- clean (0001) face of Al2O3 in the alpha phase, Cl atom (bonded to Al of the surface; one of 2 alike) of reacted SiCl2 (split into Si (on O) and 2 × Cl (on Al)), coverage 0.73 × 10¹⁴ cm⁻²: r²SCAN+rVV10 (remark: other products may be lower) d(Cl–Al_surf) 2.11 Å, height along the surface normal, measured from the adsorbate-free slab's topmost heavy atom 2.6 Å